DFT results

We ran HSE06 on orthorhombic Hg2Zn2(SO4)3 [Cmcm, no. 63] and found that its theoretical least direct gap is 3.85 eV.
When hexagonal AgScO2 [P63/mmc, no. 194] is calculated with r2SCAN+rVV10, the density is 5.63 g/cm³, the energy above competing phases is -24 meV/atom and the cohesive energy is 5.80 eV/atom.
When orthorhombic LiSnI3 [Imm2, no. 44] is calculated with r2SCAN+rVV10, the mean electron effective mass is 0.21 m_e.
We ran G0W0 from r2SCAN on orthorhombic HoTiTaO6 [Pna21, no. 33] (start: r²SCAN) (remark: 4f levels left out) and found that its least direct gap by G0W0 from r2SCAN is 5.23 eV and its excess of the least direct gap over the band gap by G0W0 from r2SCAN is 0.00 eV.
We ran r2SCAN on ErInO3 [P63cm] and found that its volume is 13.7 Å³/atom.
When rhombohedral LiLaTi2O6 [R3, no. 146] is calculated with r2SCAN+rVV10, the volume is 11.3 Å³/atom.
When Li3Pd2Au [P-3m1] is calculated with r2SCAN, the net magnetic moment is 0.00 μB/atom.
We ran r2SCAN on tetragonal TiPtCu [I4mm, no. 107] and found that its volume is 14.4 Å³/atom.
When PdSiSe [P213] is calculated with PBEsol, harmonic, the lowest optical phonon at Γ (negative if imaginary) by PBEsol is 111 cm⁻¹, the highest phonon at Γ without the LO shift by PBEsol is 344 cm⁻¹, the lowest phonon among the waves that double the cell (negative if imaginary) by PBEsol is 73 cm⁻¹, the most imaginary phonon (negative, or 0 if there is none) by PBEsol is 0 cm⁻¹, the top of the phonon spectrum by PBEsol is 365 cm⁻¹ and the mean phonon frequency by PBEsol is 217 cm⁻¹.
When tetragonal BPO4 [I-4, no. 82] (temperature: 300) is calculated with PET-MAD, anharmonic (SCPH), on a structure that the potential relaxed and DFT didn't, the lowest static frequency in the superlattice at 300 K by SCPH in a learned potential is 86 cm⁻¹, the static frequency of the softest mode that doubles the cell at 300 K by SCPH in a learned potential is 93 cm⁻¹, the static frequency of the lowest optical mode at Γ, if it's polar, at 300 K by SCPH in a learned potential is 229 cm⁻¹, the anharmonicity σ at 300 K by SCPH in a learned potential is 0.20, the vibrational free energy at 300 K by SCPH in a learned potential is 104.5 meV per atom and the temperature from which it is stable by SCPH in a learned potential is 0.0 K.
We ran r2SCAN+rVV10 on tetragonal Bi2Zn5S8 [P-4m2, no. 115] (remark: or more) and found that its electron mass in the heaviest direction is 50 mₑ and its hole mass in the heaviest direction is 50 mₑ.
We ran r2SCAN on tetragonal ThRe2Si2 [I4/mmm, no. 139] and found that its formation energy is -0.51 eV/atom.
When monoclinic VMoS3 [P21/m, no. 11] is calculated with r2SCAN, the net magnetic moment is 0.00 μB/atom.
When orthorhombic KAlF4 [Amm2, no. 38] is calculated with r2SCAN, the formation energy is -3.64 eV/atom.
When monoclinic Cs2(NO3)F [Cm, no. 8] is calculated with r2SCAN, the formation energy is -1.54 eV/atom.
We ran Boltzmann equation in PET-MAD, on a structure that the potential relaxed and DFT didn't on K2CuP [Cmcm] (temperature: 300) and found that its share of the lattice thermal conductivity that is tunnelling between modes at 300 K by the Boltzmann equation in a learned potential is 15 %, its share of the heat-carrying phonons' scattering that is by four-phonon collisions at 300 K by the Boltzmann equation in a learned potential is 17 % and its free path beyond which half of the heat is carried at 300 K by the Boltzmann equation in a learned potential is 6.9 nm.